Au₃AgIn₂ (space group P3m1, trigonal)
functional: PET-OMat-S (machine-learned potential)
lowest zone-center optical phonon frequency (negative if imaginary): 34.08 1/cm

TiNiGe (space group P6̄2m, hexagonal)
functional: PET-OMat-S (machine-learned potential)
lowest zone-center optical phonon frequency (negative if imaginary): 82.38 1/cm

GeSi₁₁ (space group P31m, trigonal)
functional: GFN1-xTB (tight binding)
lowest zone-center optical phonon frequency (negative if imaginary): 83.99 1/cm

Pb6IrO (space group P-31m)
functional: hybrid DFT (HSE06)
lowest zone-center optical phonon frequency (negative if imaginary): -139.4 1/cm

PbHgSe₂ (space group I4̄2d, tetragonal)
functional: PET-MAD-S 1.6 (machine-learned potential)
lowest zone-center optical phonon frequency (negative if imaginary): 17.15 1/cm

CoCuO₄ (space group I4₁md, tetragonal)
functional: DFT-PBEsol
lowest zone-center optical phonon frequency (negative if imaginary): 48.44 1/cm

Cu2MnF6 (space group C2/m)
functional: PET-OMat-S (machine-learned potential)
lowest zone-center optical phonon frequency (negative if imaginary): -76.12 1/cm

VCu3 (space group Pmmn)
functional: DFT-PBEsol
lowest zone-center optical phonon frequency (negative if imaginary): 103.3 1/cm

La₃GeN₂ (space group I4/mmm, tetragonal)
functional: PET-OMat-S (machine-learned potential)
lowest zone-center optical phonon frequency (negative if imaginary): 59.37 1/cm

Na₂HI (space group P4/mmm, tetragonal)
functional: DFT (LDA)
lowest zone-center optical phonon frequency (negative if imaginary): -183.1 1/cm

CaK₂Se₂ (space group P3̄m1, trigonal)
functional: PET-OMAD-S (machine-learned potential)
lowest zone-center optical phonon frequency (negative if imaginary): 73.24 1/cm

ZrTi₃Se₈ (space group R3̄m, rhombohedral)
functional: HSE06+D3(BJ)
lowest zone-center optical phonon frequency (negative if imaginary): -123.9 1/cm